With DFT-HSE06, we obtain for K3TmSi2O7 (P63/mcm) (remark: 4f levels left out) a calculated electronic band gap of 5.40 eV.

Calculations on AgBaSb (#187) with r2SCAN+rVV10 yield a NN Ag–Sb separation of 2.77 Å and a NN Ba–Ag separation of 3.64 Å.

With r2SCAN+U, we obtain for manganese metagermanate (#51) an elastic shear modulus of 76.7 GPa, a Young's modulus (Y) of 203 GPa, a Poisson coefficient of 0.32, a ρ_calc of 5.67 g/cm^3, a bulk modulus B of 192 GPa and a universal anisotropic index of 2.1. Measurements on MnGeO3 (orthopyroxene, Pbca) find a density of 4.777 g/cm³ (calculated from lattice constants, X-ray diffraction).

With DFT-r2SCAN, we obtain for Sc2GaP (Cmcm) a plasma frequency of 3.07 eV, a r.m.s. Fermi speed of 3.92 ×10⁵ m/s, a ρ0 × λ of 22.1 ×10⁻¹⁶ Ω m², a smallest principal plasma frequency of 1.50 eV, a plasma frequency along the direction where it is highest of 3.87 eV and a product of bulk resistivity and mean free path (ρ0λ) along the optimal axis of 14.1 ×10⁻¹⁶ Ω m².

Calculations on potassium metasilicate (#14) with DFT-r2SCAN yield an average QTAIM atomic volume of K of 20.1 Å^3, an average QTAIM atomic volume of Si of 2.9 Å^3 and an average QTAIM atomic volume of O of 18.6 Å^3.

Calculations on La3Pd3Ge8 (C2/m) with DFT-r2SCAN yield a V/N of 21.0 A^3/atom.

With DFT-HSE06, we obtain for Sn2Cr3Mn3O16 (#8) a largest absolute integrated magnetization in any Mn atomic sphere of 2.67 Bohr magnetons and a largest absolute integrated magnetization in any Cr atomic sphere of 1.73 Bohr magnetons.

Calculations on MgPdCuGa (F-43m) with DFT-r2SCAN yield a density of states at the Fermi level of 0.29 per eV per atom.